Simulation summary

Calculations on Zn3GeO4 in P1 with SevenNet-0 (machine-learned potential) yield an E_form of -1.26 eV per atom.
Calculations on Gd3SnN in Pm-3m, cubic with MACE-MPA-0 (machine-learned potential) yield a lowest q = 0 optical phonon frequency ν_opt (minus sign if imaginary) of 89.01 1/cm.